{"formula": "Al1 As1 B1 N1", "sg": "Pmm2", "xc": "RPA@r2SCAN", "formation energy [eV per atom]": -0.2}
{"formula": "Mo1 N2 Ta1", "sg": "P-6", "xc": "DFT-r2SCAN", "formation energy [eV per atom]": -0.9}
{"formula": "Co1 Cu1 Ni1", "sg": "I4mm", "xc": "SevenNet-0 (machine-learned potential)", "formation energy [eV per atom]": 0.1}
{"formula": "Au2 Fe1 Sb1", "sg": "I4/mmm", "xc": "TM", "remark": "not the ground state; doubtful: it includes the strain energy of another functional's geometry", "formation energy [eV per atom]": 0.2}
{"formula": "Ta1 W3", "sg": "P4/nmm", "xc": "DFT (LDA)", "formation energy [eV per atom]": -0.1}
{"formula": "BaLi2AgZn", "sg": "I4mm", "xc": "DFT-HSE06", "formation energy [eV per atom]": -0.1}
{"formula": "Cd4STe3", "sg": "C2/m", "xc": "DFT (LDA)", "remark": "doubtful: it includes the strain energy of another functional's geometry", "formation energy [eV per atom]": -0.3}
{"formula": "Al1 As1 N1 Sc1", "sg": "R3m", "xc": "BEEF-vdW", "formation energy [eV per atom]": -0.7}
{"formula": "Al1 In1 S3", "sg": "Cc", "xc": "PET-MAD-S 1.6 (machine-learned potential)", "formation energy [eV per atom]": -1.0}
{"formula": "Cd1 Se2 Te1 Zn2", "sg": "P3m1", "xc": "DFT (LDA)", "remark": "doubtful: it includes the strain energy of another functional's geometry", "formation energy [eV per atom]": -0.5}
{"formula": "Cu2 Na2 Te4 Zr1", "sg": "C2/m", "xc": "BEEF-vdW", "formation energy [eV per atom]": -0.6}
{"formula": "C1 Hf1 In1 Ta1", "sg": "P-6m2", "xc": "MS0", "formation energy [eV per atom]": -0.6}
{"formula": "Li2InAlS2Se2", "sg": "P1", "xc": "DFT (LDA)", "remark": "doubtful: it includes the strain energy of another functional's geometry", "formation energy [eV per atom]": -1.1}
{"formula": "Cs3 H4 Po4 Rb1", "sg": "Imm2", "xc": "DFT-PBEsol", "formation energy [eV per atom]": -0.5}
{"formula": "Cu2Ge4SbAs5", "sg": "Cm", "xc": "DFT-HSE06", "formation energy [eV per atom]": 0.0}
{"formula": "Al2 Au1 Cu1 Te4", "sg": "I-42m", "xc": "PET-OMAD-S+D3(BJ) (machine-learned potential)", "formation energy [eV per atom]": -0.1}
{"formula": "SrAu2PdGe", "sg": "Imm2", "xc": "r2SCAN+SOC", "formation energy [eV per atom]": -0.6}
{"formula": "Ag3 Ba1 Si1", "sg": "I4mm", "xc": "DFT-HSE06", "formation energy [eV per atom]": -0.2}
{"formula": "Pt1 Si1 Ti1", "sg": "F-43m", "xc": "AM05", "formation energy [eV per atom]": -1.0}
{"formula": "Ba2AgCuAl6", "sg": "R-3m", "xc": "r2SCAN+rVV10+SOC", "formation energy [eV per atom]": -0.2}
{"formula": "As1 Cu1 Ge1 S1", "sg": "R3m", "xc": "DFT-HSE06", "formation energy [eV per atom]": -0.3}
{"formula": "Cd1 Mg1 S1 Se2 Zn1", "sg": "Cc", "xc": "DFT-r2SCAN", "formation energy [eV per atom]": -1.1}
{"formula": "CaCuAl", "sg": "P-62m", "xc": "DFT-PBEsol", "formation energy [eV per atom]": -0.2}
{"formula": "As4 Ge2 Mg1 Zn1", "sg": "Pc", "xc": "PBEsol+D3(BJ)", "formation energy [eV per atom]": -0.1}
{"formula": "MoZnB4", "sg": "Immm", "xc": "DFT-PBEsol", "formation energy [eV per atom]": 0.0}
{"formula": "Cd1 Se2 Zn1", "sg": "Cm", "xc": "DFT-HSE06", "formation energy [eV per atom]": -0.8}
{"formula": "Pt2 Ta1", "sg": "I4/mmm", "xc": "PET-OMAD-S (machine-learned potential)", "formation energy [eV per atom]": -0.8}
{"formula": "As1 I1 Te1", "sg": "P3m1", "xc": "RPA@r2SCAN", "formation energy [eV per atom]": -0.2}
{"formula": "Pt2 Sr1 Y1 Zn2", "sg": "P-3m1", "xc": "DFT-HSE06", "formation energy [eV per atom]": -0.9}
{"formula": "N1 Ti1 W1", "sg": "Imma", "xc": "DFT-HSE06", "formation energy [eV per atom]": -0.8}
{"formula": "TaMoPd2", "sg": "Cmmm", "xc": "optB88-vdW", "remark": "doubtful: it includes the strain energy of another functional's geometry", "formation energy [eV per atom]": -0.2}
{"formula": "Hf2 Ru1 Ti2", "sg": "R-3m", "xc": "DFT-PBEsol", "formation energy [eV per atom]": -0.4}